According to DD-PBE0 on HSE06 geometries, Ga on Al's site next to Ga on Al's site in alpha-Al2O3 in R-3c (charge -1, spin 1/2, about C1 symmetry) (remark: this charge is never the stable one) has a net spin on all the Al atoms of 0.03 electrons, a net spin on all the Ga atoms of 0.45 electrons and a net spin on all the O atoms of 0.53 electrons.
At the DD-PBE0 on HSE06 geometries level, the Ga–H complex (Ga_Al–H_i) in 2H-AlN (spin-1/2 center with charge 0, near-Cs symmetry) (remark: this charge is never the stable one) shows a net spin on all the Al atoms of 0.07 electrons, a net spin on all the Ga atoms of 0.00 electrons, a net spin on all the H atoms of 0.54 electrons and a net spin on all the N atoms of 0.39 electrons.